Simulation summary

r²SCAN+rVV10 on rev-vdW-DF2 geometries gives an ordered monolayer of the sulfonic acid C10H5F17O3S (R-SO3H → RSO3* + H*, R = 1H,1H,2H,2H-perfluorodecyl, H* on a surface anion) on unpassivated (110) face of rutile-structured GeO2 (2.24 molecules per nm², 2 per cell) (remark: not checked against measurements; sensitive to the slab's thickness) a reaction energy per molecule (from the uncoated surface and the gas, negative if favourable) of -3.58 eV.